Simulation summary

formula  case  functional  remark  TS Al···N distance (bond cleavage) [Å]  TS imaginary mode frequency with a frozen slab (absolute value) [cm⁻¹]  q$_{ads}$(TS), net Bader charge [e]  zero-point vibrational energy correction to the forward reaction barrier [eV]
the reaction Al(N(CH3)2)F2* → AlF2* + N(CH3)2* on Al-terminated Ni2Al3(10-11)  -  rev-vdW-DF2  the barrier may be far too high, as the path may not begin at the reactant's lowest pose  2.89  121  -1.49  -0.05
reaction Al(iPr-amd)(C2H5)* → Al(C2H5)* + iPr-amd* on Al/Cu-terminated θ-CuAl2(101)  iPr-amd: N,N'-diisopropylacetamidinate  rev-vdW-DF2  a much lower path may exist; DFT didn't follow the whole path  2.62  105  -0.22  -0.01